| compound | symmetry | functional | result |
|---|---|---|---|
| SnSi₅ (tin silicide) | P3m1 | r2SCAN | frequency of the lowest Γ-point optical mode (negative values denote imaginary frequencies) 72.20 cm-1; Tr(κL)/3 at room temperature 49.29 W/(m K); lattice thermal conductivity perpendicular to the c axis at room temperature 59.80 W/(m K); κL,c(300 K) 28.27 W/(m K); average κL at room temperature (isotopically pure) 55.28 W/(m K) |
| Pb₄Bi₂O (lead bismuth oxide) | I4/mmm | HSE06 | calculated bandgap energy 0.0 eV |
| intermetallic Hf₂MoIn | P4/mmm | SCAN+rVV10 | formation enthalpy -0.3 eV/atom |
| TiNbSi₂ (titanium niobium silicide) | Pmc2₁ | HSE06 | near-Fermi-level density of states (DOS, window half-width ≈ 0.2 eV) 0.425 states/eV per atom |